Computed values

With PBEsol, we obtain for ZnPb4S4Se (P1) an E_form of -0.5 eV/atom. With HSE06, we obtain for B2 cobalt monosilicide (spins ferromagnetic) a theoretical band gap of 0.0 eV. Calculations on Cu2InBi (Pmm2) with r2SCAN yield a theoretical band gap of 0.0 eV. With r2SCAN, we obtain for Ti5Mo4Al (P4/mmm) a crystal density of 6.807 g/cm³, an avg. NN distance rNN of 2.714 angstrom, a unit-cell parameter a of 3.199 angstrom, a c-axis lattice parameter of 15.50 angstrom and a ⟨dNN⟩ (Mo site, 8-fold coordination) of 2.728 angstrom. With PBEsol, we obtain for Ba2FePbS6 (P4/mmm) a V/N of 24 A^3/atom. With WC, we obtain for LaY5Bi6 (C2/m) (-2.4% uniaxial strain along [100], other dimensions held) a density of states N(E) averaged over approximately EF ± 0.4 eV of 0.179 states/eV per atom. With r2SCAN, we obtain for AgNCO (P-1) (remark: doubtful: it includes the strain energy of another functional's geometry) an E_form of 0.3 eV/atom. Calculations on InB2Al4N7 (R3m) with PET-MAD-S 1.6 (machine-learned potential) yield a stiffness matrix element C11 of 226.5 GPa, a stiffness matrix element C12 of 269.9 GPa, a stiffness matrix element C13 of 90.87 GPa, a stiffness matrix element C33 of 562.5 GPa and a stiffness matrix element C44 of 79.78 GPa. With HSE06, we obtain for MoCr3Al2C2 (P3m1) (+1% biaxial strain in the (10-10) plane, other dimensions held) a density of states N(E) averaged over approximately EF ± 0.2 eV of 0.337 states/eV per atom, a strain-induced change in total energy of 3.644 meV atom⁻¹ and an average of the two in-plane principal stresses (tension taken as positive) of 5.139 GPa. With PBEsol, we obtain for MnRu2Ga (R-3m) (+0.75% biaxial strain in the (10-10) plane) a theoretical band gap of 0.0 eV. With HSE06, we obtain for ZrPo (P63/mmc) (+1% uniaxial strain along [1-100]) (remark: doubtful) a mean Fermi speed of 4.148 10⁵ m/s. With PBEsol, we obtain for WAu5Pd2 (Fmmm) a V/N of 16 A^3/atom. With PBEsol, we obtain for Cu3Sb4 (C2/m) (at 7.5 GPa) a V/N of 19 A^3/atom. With r2SCAN, we obtain for BaSnBi2 (Cmcm) (+2% biaxial strain in the (100) plane) a d_max from Ba to its first coordination shell of 4.454 angstrom and a perpendicular strain ε⊥ along the (100) normal of -2.789 %. Calculations on CaCoNiGe2 (P4_2/mmc) with r2SCAN yield a density of states N(E) averaged over approximately EF ± 0.2 eV of 0.426 states/eV per atom, a spin polarization near the Fermi level of 24.64 % and a highest spin moment of any atom of 1.079 μ_B. Calculations on anti-CdI2-type tantalum hemicarbide (+3.38% shear strain between [1-100] and [0001]) with SevenNet-l3i5 (machine-learned potential) yield a strain-induced change in total energy of 4.336 meV atom⁻¹ and a τ of 2.857 GPa. Calculations on IrCr2SbO8 (Cmmm) (-1.5% uniaxial strain along [001]) with HSE06 (remark: doubtful) yield a highest spin moment of any atom of 2.788 μ_B. With MGGAC, we obtain for Fe2Ru4InGa (P4/mmm) a net magnetic moment μ of 0.9 μ_B/atom. With PBEsol+D3, we obtain for carbon disulphide (Cmce) (remark: doubtful) an average electron effective mass of 1.60 mₑ. Calculations on NbCu3Al2 (P6_3/mmc) with PBEsol yield an incompressibility of 153 GPa. With LDA, we obtain for CaNiF6 (R-3) a V/N of 12 A^3/atom. Calculations on LaIrAg (Imma) (on the lattice of LaIrCu) with HISS+SOC yield a density of states N(E) averaged over approximately EF ± 0.2 eV of 0.255 states/eV per atom. Calculations on GaAl4BSb6 (P3m1) with LAK yield a V/N of 29 A^3/atom. With r2SCAN+D3(BJ), we obtain for SiF4 (I-43m) a Hill shear modulus of 4.80 GPa, a modulus of elasticity (Hill average) of 12.45 GPa, a stiffness matrix element C11 of 12.08 GPa, a stiffness matrix element C12 of 9.19 GPa and a stiffness matrix element C44 of 10.09 GPa.